Simulation summary

Formula, Space group, System, Functional, Greatest distance moved by any host atom [Å]
cubic perovskite cesium manganese chloride, -, "neutral O interstitial defect, supercell of 30 atoms", r2SCAN, 0.729
Fe2Pd7, No. 69, "neutral H interstitial defect, supercell of 27 atoms", PBEsol, 0.054